Task: estimate the DFT (PBE) result for InLuO3 [R32].
Answer: enthalpy of formation -2.50 eV per atom

Task: estimate the DFT (PBEsol) result for Co3NiSi4 [R3].
Answer: enthalpy of formation -0.66 eV per atom

Task: estimate the PBE+D3(BJ) result for MgCu3S2Se2 [P3m1] (remark: doubtful: it includes the strain energy of another functional's geometry).
Answer: enthalpy of formation -0.42 eV per atom

Q: What does r2SCAN+D4 give for bismuth disulfide (BiS2) [C2/m]?
A: The enthalpy of formation is -0.43 eV per atom.

Q: What does DFT-LDA give for CaZrIn3Sn3 [P4mm] (remark: doubtful: it includes the strain energy of another functional's geometry)?
A: The enthalpy of formation is -0.30 eV per atom.

Task: estimate the DFT (PBE) result for CoNiAl2 [Pmc21] (remark: doubtful: it includes the strain energy of another functional's geometry).
Answer: enthalpy of formation -0.45 eV per atom

Q: What does DFT (PBE) give for ZrGeSi2O8 [P3m1]?
A: The enthalpy of formation is -2.57 eV per atom.

Q: What does PET-OMat-S (machine-learned potential) give for a two-dimensional crystal of BiSbS3?
A: The enthalpy of formation is -0.28 eV per atom.

Task: estimate the DFT (PBEsol) result for YAl4N5 [C2/m].
Answer: enthalpy of formation -1.29 eV per atom

Task: estimate the PBE+D3 result for Li2PbAl [P4/mmm].
Answer: enthalpy of formation -0.19 eV per atom

Task: estimate the PET-OMAD-S (machine-learned potential) result for CdZnTe2 [R-3m].
Answer: enthalpy of formation -0.21 eV per atom

Task: estimate the DFT (PBEsol) result for Ba3P4 [Fdd2].
Answer: enthalpy of formation -1.02 eV per atom

Q: What does DFT (PBE) give for SrPbZr2O6 [P4/mmm]?
A: The enthalpy of formation is -2.87 eV per atom.

Q: What does MACE-MPA-0 (machine-learned potential) give for TaNbP2 [Pmm2]?
A: The enthalpy of formation is -0.93 eV per atom.

Task: estimate the DFT (PBE) result for Hf2N2S [P-3m1].
Answer: enthalpy of formation -1.76 eV per atom

Task: estimate the PBE+U result for Sr2Mn3F10 [C2/m].
Answer: enthalpy of formation -3.40 eV per atom

Q: What does PET-OMat-S (machine-learned potential) give for ZrMoC2 [R-3m]?
A: The enthalpy of formation is -0.48 eV per atom.

Q: What does r2SCAN meta-GGA give for Cd2Zn4S3Te3 [Cm]?
A: The enthalpy of formation is -0.68 eV per atom.

Q: What does DFT (PBE) give for Tm3Cr11C4 [Cmmm]?
A: The enthalpy of formation is 0.06 eV per atom.

Q: What does DFT (PBE) give for MgCo3Ni3Sn6 [Cmm2] (remark: doubtful: it includes the strain energy of another functional's geometry)?
A: The enthalpy of formation is 0.05 eV per atom.

Task: estimate the SevenNet-l3i5 (machine-learned potential) result for Mn2V2GeSi [P4mm] (remark: not the ground state).
Answer: enthalpy of formation -0.31 eV per atom

Task: estimate the DFT (PBEsol) result for FeCoPtNi [Pmmm].
Answer: enthalpy of formation -0.14 eV per atom

Task: estimate the r2SCAN+D4 result for CsS2O6 [Fd-3m].
Answer: enthalpy of formation -0.74 eV per atom

Task: estimate the DFT-LDA result for In2BAl3N6 [Cm].
Answer: enthalpy of formation -1.00 eV per atom